Calculated properties

At the r2SCAN level, CsTaB2O6 [Pmn21] shows a magnetic moment per atom of 0.00 μB/atom. According to r2SCAN, BaO [F-43m] has a volume of 26.0 Å^3/atom.